Computed values

## Ir$_7$Y$_2$ (R$\bar{3}$m)
r²SCAN results
B$_0$: 235 GPa